Simulation summary

Calculations on gaseous Mo(C2H4) (name: (ethylene)molybdenum) with binary-encounter-Bethe (BEB) theory on Hartree-Fock orbitals with an ωB97M-V threshold (remark: not checked against measurements; Hartree-Fock's electronic state may differ from DFT's) yield a total electron ionization (EI) cross-section maximum of 12.3 Å² and a peak position of the electron-impact ionization cross section of 64 eV.
With one-shot HSE06 on r²SCAN+rVV10 orbitals and geometries, we obtain for a free-standing (001) film of 6 cation layers cut from polar orthorhombic (Pca21) Hf0.5Zr0.5O2 (polar axis c, Hf and Zr in alternate planes, 1×2 cell, with 2 × (OH⁻ added on the positive face and H⁺ added on the negative face), doped with 1 La for Hf and 1 interstitial H per 53 Å² cell, dopants in the outermost cation layer at the polarization's negative face) (remark: not checked against measurements; sensitive to the arrangement of H; the k-mesh can miss a band edge) an ionization potential E_vac − E_VBM at the positively polarized surface of 7.59 eV, an IP on the negative side of the polarization of 6.13 eV, an electron affinity of the positive polar surface of 2.35 eV, a χ (P⁻ surface) of 0.89 eV and a calculated bandgap (counting any surface states) of 5.2 eV.
With optB88-vdW//rev-vdW-DF2, we obtain for the surface reaction SiH4* → SiH3* + H* on the Ni-terminated δ-Ni2Si(100) surface (axes b < a < c) (remark: not checked against measurements) a Δ_rE for separately adsorbed species of -0.30 eV.
Calculations on an O atom (bonded to Ru) of intact adsorbed RuO4 on bare non-crystalline InGaZnO4 (at a coverage of 0.86/nm²) with PBEsol ΔSCF on r²SCAN+rVV10 geometries (remark: not checked against measurements; one small patch, and a learned potential made the glass; less sure, as electrons probably drifted into a level that the hole pulls down) yield a chemical shift ΔE_b of the oxygen 1s binding energy relative to oxygen bonded to ruthenium in RuO4 vapour of -2.31 eV.
With DD-RSH-CAM, we obtain for Si at the P position (Si_P) in indium monophosphide a d_min(Si–In), q = +1 of 2.53 Å, an off-centre displacement of the Si atom at charge +1 of 0.05 Å, a d_min(Si–In), q = 0 of 2.54 Å and an off-centre displacement of the Si atom at charge 0 of 0.02 Å.
Calculations on heavily phosphorus-doped 4H-SiC (P6_3mc) with 1.56% carbon-site substitution (7.6×10²⁰ cm⁻³) (periodic supercell, dopant charge state q = 0, h site next to 4 Si, undoped r2SCAN cell parameters, site point group 3m, SOC not included) with r²SCAN (remark: not checked against measurements; another form is close in energy, and other methods may prefer it) yield a ΔE of the lowest split CBM level (doped minus undoped) of -0.203 eV, an unfolding weight of the lowest-energy CBM sublevel of 29 %, a shift with doping of the next-to-lowest level of the split conduction band minimum (CBM) of -0.029 eV and a spectral weight carried by the second-lowest level arising from the conduction-band-edge splitting of 66 %.
With r²SCAN, we obtain for Cl on O's site in a stack of monoclinic ZrO2(010) between TiN(001) electrodes with 5.5 more O per nm² (10.4 Å from the electrode's outer plane at interface 1, in the monoclinic ZrO2, at a site bonded to 3 Zr, 9.2×10¹³ per cm²) (remark: one site in one model) a defect charge state q at the Fermi level of the electrode of 1 e, a Bader electron transfer from the defect to the electrode of 0.38, a Bader charge of the Cl atom of -0.69 e and a shortest bond distance from the Cl atom, to a neighboring Zr of 2.42 Å.
Calculations on Al(CH2CHCH2)(CH3)2 adsorbed on the Al/Ni-terminated NiAl(110) surface with optB88-vdW//rev-vdW-DF2 (remark: the same calculation in rev-vdW-DF2 missed its lab check on binding energies) yield a harmonic-oscillator adsorption free energy at 10 Pa, 200 °C of 0.11 eV, a harmonic-oscillator adsorption free energy at 10 Pa, 300 °C of 0.41 eV and a harmonic-oscillator adsorption free energy at 10 Pa, 400 °C of 0.69 eV.
With r²SCAN, we obtain for In-substituted wurtzite GaN (33.3% cation-site substitution) (single-domain (0001) epitaxial film, +2% biaxial strain, alloy modeled by one Ga32In16N48 SQS) (remark: not checked against measurements) a piezoelectric modulus e33 of 1.20 C/m², a piezoelectric modulus e31 of -0.29 C/m², a piezoelectric modulus e15 of -0.23 C/m² and an e31,f of -0.66 C/m².
Calculations on Hg on Ga's site in beta-Ga2O3 (C2/m) (on the Ga site with 6 O neighbours at a mean 2.00 Å, net spin 2 μB at charge +1 and 1 μB at charge 0) with DD-r²SCAN (remark: such values missed their lab check) yield an energy released on relaxing charge state +1 from the equilibrium geometry of charge state 0 to its own of 0.86 eV, a dimensionless Huang–Rhys coupling constant S for the defect relaxing in charge state +1 from its charge 0 geometry of 20, a ħω_eff, charge state q = +1, along the +1/0 configuration coordinate of 35 meV, an energy released on relaxing charge state 0 from the equilibrium geometry of charge state +1 to its own of 0.90 eV, a dimensionless Huang–Rhys coupling constant S for the defect relaxing in charge state 0 from its charge +1 geometry of 21 and a ħω_eff, charge state q = 0, along the +1/0 configuration coordinate of 35 meV.
With scalar-relativistic r²SCAN, we obtain for an isolated pair of neutral Ti and Os atoms (lowest electronic state found, spin-unrestricted) a ⟨S²⟩ at 1.3 Å of 0.00, a ⟨S²⟩ at 1.4 Å of 0.00, a ⟨S²⟩ at 1.5 Å of 0.00, a ⟨S²⟩ at 1.6 Å of 0.00 and a ⟨S²⟩ at 1.8 Å of 0.00.
Calculations on the reaction HfCl4* → HfCl4(g) at the added Hf atom (originally bonded to 6 F) on HfF4(100) with one added HfF4 unit (1.52 nm² cell) with ωB97M-V//r²SCAN+rVV10 (remark: not checked against measurements; a state may be metastable) yield an energy change on desorption of the etch product of 1.77 eV.
With r²SCAN, we obtain for an O atom (neighbours Zn at 1.93 Å (which has 4 O), Zn at 1.97 Å (4 O), Zn at 1.98 Å (3 O), Zn at 2.01 Å (3 O); 1.94 Å from the defect) at an O vacancy holding one H (charge -1; as H on metal; the missing O was bonded to 1 Ga and 3 Zn; nearest metals Zn at 1.4 Å, Zn at 1.4 Å, Zn at 1.6 Å, Zn at 3.4 Å and Zn at 3.4 Å) in amorphous mixed oxide of indium, gallium and zinc in the atomic proportions 1:3:6 (remark: not checked against measurements; a learned potential made the glass; metals trap two of the electrons, and in HSE06 such forms are almost never as stable as charge +1; without the cell's charged background, about 0.2 eV higher per unit of positive charge; with the core hole its sign may differ) an initial-state O 1s binding energy relative to the average for oxygen in the defect-free film of -0.80 eV and a ΔE_B(O 1s, initial state) with respect to the same site in the defect-free cell of -0.90 eV.
With r²SCAN, we obtain for an O vacancy near the interface of amorphous Al2O3 on amorphous SiO2 (5.2 Å into the amorphous Al2O3 from interface 1, at a site bonded to 4 Al) (remark: one site in one model; a metastable level in HSE06; includes a wider rearrangement of the stack; not converged with the cell's size; the same calculation in HSE06 missed its lab check) a +1/0 CTL referenced to the VBM of amorphous Al2O3 of 3.14 eV.
Calculations on an O atom (neighbours Ga at 1.89 Å (which has 4 O), In at 2.08 Å (4 O), In at 2.18 Å (5 O); 2.12 Å from the defect) at an O vacancy (charge +2; the missing O was bonded to 2 In and 1 Ga; nearest metals In at 2.2 Å, In at 2.4 Å, Ga at 2.8 Å, Ga at 3.1 Å and Ga at 3.4 Å) in amorphous In-Ga oxide (In:Ga = 1:1) with HSE06 ΔSCF on r²SCAN geometries (remark: not checked against measurements; a learned potential made the glass; includes a lasting rearrangement of the glass; without the cell's charged background, about 0.2 eV higher per unit of positive charge) yield an O 1s core-level shift (CLS) from the mean O binding energy in the pristine film of 0.52 eV.
Calculations on the band of the bend of OH bonded to two Zr (the lower in wavenumber of 2 such; 2 modes per cell) at the reacting site before the step O-H* + HfCl4 → O-HfCl3* + HCl on hydroxylated (-111) face of monoclinic-phase ZrO2 with bridge-bonded OH at an areal density of 4.5 nm⁻² (computational cell 1.3 nm² in area) with PBEsol (remark: not checked against measurements) yield an I_IR per cell (E ⊥ surface) of 75 km/mol.
Calculations on an O self-interstitial complexed with an O self-interstitial (O_i–O_i) in baddeleyite-type hafnium(IV) oxide (charge -1, spin 1/2, about C1 symmetry, nucleus: Hf with 7 O at 2.05 to 2.25 Å, 3.02 Å from the atom with the most spin) with r²SCAN on HSE06 geometries (remark: this charge is never the stable one; the isotropic part lacks core polarization) yield an A_iso(¹⁷⁷Hf) of -11.1 MHz and an axial part (A∥ − A_iso)/2 of the ¹⁷⁷Hf hyperfine tensor of -0.38 MHz.
With r²SCAN on HSE06 geometries, we obtain for C at the N position complexed with C at the Si position (C_N–C_Si) in beta-trisilicon tetranitride (No. 176) (charge 0, spin 1/2, on the N site with 3 Si at a mean 1.73 Å, about Cs symmetry, nucleus: N with 3 Si at 1.73 to 1.74 Å, 2.85 Å from the atom with the most spin, mean of 2 alike) a C_Q(¹⁴N) of -1.95 MHz and an atomic spin population (Voronoi partitioning) of 0.055 electrons.
With r²SCAN+rVV10, we obtain for Si-doped antipolar o-ZrO2 (Pbca) with Si on 6.25% of cation sites and 1.56% of O sites vacant without charge compensation (no applied stress, one SQS realization with cell contents Zr30Si2O63) an average effective coordination number of Si of 3.7, an average bond length of Si of 1.765 Å, an average effective coordination number of Zr of 6.7, an average bond length of Zr of 2.144 Å, an average effective coordination number of O of 3.2 and an average bond length of O of 2.106 Å.
Calculations on intermetallic Cu3Sn (No. 194) (J ∥ [-12-10] on (10-11), single crystal, Fuchs-Sondheimer-type diffuse surfaces with p = 0) with r²SCAN + a Boltzmann size-effect model (remark: not checked against measurements; its bulk resistivity comes from a calculation that missed its lab check) yield a resistivity at 295 K for a film thickness of 5 nm of 16.0 uOhm cm, a resistivity at 295 K for a film thickness of 10 nm of 12.0 uOhm cm and a resistivity at 295 K for a film thickness of 20 nm of 9.83 uOhm cm.
Calculations on the band of the symmetric C-H stretch of CH3 bonded to C (3 modes per cell) at the reacting site after the step Ge-H* + Hf(NEtMe)4 → Ge-Hf(NEtMe)3* + HNEtMe on H-terminated Ge(100)-(2×1) (one H per dimer atom) (computational cell 1.3 nm² in area) with PBEsol (remark: not checked against measurements; the product may have lower forms) yield an I_IR per cell (E ⊥ surface) of 32 km/mol.
Calculations on gaseous MoBr(CO)2 (name: bromodicarbonylmolybdenum) with PBE0-D3(BJ)//ωB97X-D3(BJ) (remark: a ground state's spin is unsure) yield an electronic energy of the doublet relative to the quartet of 0.10 eV.
With r²SCAN, we obtain for an O atom (bonded to 3 Ga; 2.55 Å from the defect) at interstitial H (charge +1; as a hydroxyl; nearest metals Ga at 2.4 Å, Ga at 2.5 Å, In at 2.5 Å, Ga at 2.8 Å and Ga at 2.9 Å) in amorphous oxide of In and Ga in the atomic ratio 1:5 (remark: such values missed their lab check; a learned potential made the glass) an electric quadrupole coupling constant C_Q of the O-17 nucleus of 5.65 MHz and an electric field gradient asymmetry parameter of 0.15.
With RPBE//rev-vdW-DF2, we obtain for the reaction 2 WO2Cl2(g) → W(s) + WOCl4(g) + 3/2 O2(g) (remark: this method missed its lab check, putting depositions too far uphill) an electronic contribution to the reaction energy of 7.84 eV, a reaction Gibbs energy at 200 °C with all gaseous species at partial pressures of 1 bar of 7.63 eV, a reaction Gibbs energy at 300 °C with all gaseous species at partial pressures of 1 bar of 7.58 eV and a reaction Gibbs energy at 400 °C with all gaseous species at partial pressures of 1 bar of 7.54 eV.
Calculations on the reaction Rh(C2H4)2Cp(g) + 5/4 CH3CH2OH(g) → Rh(s) + 5/4 CH2CO(g) + 9/2 C2H4(g) with RPBE//rev-vdW-DF2 (remark: this method missed its lab check, putting depositions too far uphill) yield an electronic contribution to the reaction energy of 2.08 eV, a reaction Gibbs energy at 200 °C with all gaseous species at partial pressures of 1 bar of -1.02 eV, a reaction Gibbs energy at 300 °C with all gaseous species at partial pressures of 1 bar of -1.59 eV and a reaction Gibbs energy at 400 °C with all gaseous species at partial pressures of 1 bar of -2.16 eV.
Calculations on the initial uptake of (tert-butyl)phosphine with no inhibitor on hydrogen-terminated silicon (100) (2×1, one hydrogen per dimer atom) compared to amorphous SiO2 with 4.1 OH groups per square nanometer (precursor supplied at 10 Pa) with transition-state theory on r²SCAN+rVV10 (no better than guessing on published processes) (remark: this method missed its lab check on sticking probabilities; first steps on ideal surfaces, not a film's selectivity; one patch of a glass that a learned potential made; the limits are for a further step that takes 1 s or no time; the slab has a lower form; this approach missed its lab check on selectivity; uptake on SiO2 may be too low) yield a lower bound of the common logarithm of the H-terminated Si to SiO2 uptake-rate ratio at T = 400 °C of 4.6, a lower bound of the common logarithm of the H-terminated Si to SiO2 uptake-rate ratio at T = 500 °C of 2.6, a lower bound of the common logarithm of the H-terminated Si to SiO2 uptake-rate ratio at T = 600 °C of 2.5, an upper-bound log10 relative uptake rate on H-passivated Si with respect to SiO2 at 400 °C of 9.9, an upper-bound log10 relative uptake rate on H-passivated Si with respect to SiO2 at 500 °C of 8.8 and an upper-bound log10 relative uptake rate on H-passivated Si with respect to SiO2 at 600 °C of 7.9.
Calculations on polar o-HfO2 with 3.12% of the cations replaced by Mg and 1.56% of the O sites left vacant as compensation ((001) thin film, in-plane biaxial strain -2%, one Hf31MgO63 quasirandom supercell, homogeneous ferroelectric switching along the Pbcm path in which O²⁻ penetrates the cation planes) with r²SCAN (remark: the same calculation in r2SCAN+rVV10 missed its lab check; real films switch at far lower fields) yield an intrinsic E_c from the steepest slope of the path (forward) of 20.1 MV/cm and a backward intrinsic coercive field (maximum-slope estimate from the switching path) of 20.7 MV/cm.
With DD-PBE0 on HSE06 geometries, we obtain for an O vacancy complexed with an O vacancy (V_O–V_O) in A-lanthanum sesquioxide (charge +1, spin 1/2, on the O site with 6 La at a mean 2.73 Å and the O site with 4 La at a mean 2.39 Å, about Cs symmetry, nucleus: La with 6 O at 2.33 to 2.76 Å, 3.75 Å from the atom with the most spin) an atomic spin population (Voronoi partitioning) of -0.030 electrons.
With r²SCAN-D4//PBE0-D3(BJ), we obtain for the gas-phase reaction PH2F → PH2 + F a bond dissociation energy at 298 K (as an enthalpy) of 449.7 kJ/mol.
Calculations on HfNi3 (P63/mmc) (r2SCAN structure) with PBEsol + Boltzmann transport with a constant relaxation time (remark: the same calculation in r2SCAN missed its lab check on Hall coefficients for a constant mean free path; the mean Hall coefficient's sign depends on the scattering that is assumed; so anisotropic that a polycrystal's value can lie far from the mean) yield an ordinary Hall coefficient R_0 at 295 K in a weak field parallel to a (negative for electron-like carriers) of 22.1 ×10⁻¹⁰ m³/C, an ordinary part of the weak-field Hall coefficient at 295 K for H//c (R_H < 0 if electron-like) of 45.0 ×10⁻¹⁰ m³/C and a low-field ordinary Hall constant at 295 K, averaged over field directions (positive if hole-like) of 29.7 ×10⁻¹⁰ m³/C.
With harmonic transition-state theory on optB88-vdW//rev-vdW-DF2, we obtain for the reaction Ti(CH3NCH2)(N(CH3)2)3* → Ti(N(CH3)2)3* + CH3NCH2* on Si-terminated TiSi(210) (axes b < c < a) (remark: the same calculation in rev-vdW-DF2 missed its lab check on barriers; the barrier may be too low, as DFT didn't follow the whole path) a log10(k_f/s⁻¹) at 200 °C of 8.8, a log10(k_f/s⁻¹) at 300 °C of 9.8, a log10(k_f/s⁻¹) at 400 °C of 10.5 and a base-10 logarithm of the per-site reverse rate constant in s⁻¹ at 300 °C and unit coverages of 2.0.
Calculations on interstitial H near the interface of nitrided SiO2 on the polar faces of 4H-SiC (1.9 Å into the amorphous SiO2 from interface 1, the Si face, (0001), of 4H-SiC against nitrided SiO2, bonded to 1 N at charge +1, bonded to 1 Si at charge -1) with HSE06 (remark: one site in one model; one charge is only metastable; this method missed its lab check) yield a position of the +1/0 charge transition level relative to the valence-band maximum of 4H-SiC of 3.81 eV, a +1/0 charge-transition level with respect to the 4H-SiC CBM, positive below it of -0.68 eV, a +1/0 CTL referenced to the VBM of amorphous SiO2 of 6.36 eV and a separation between the amorphous SiO2 conduction-band edge and the +1/0 trap level, E_C − E_t of 1.12 eV.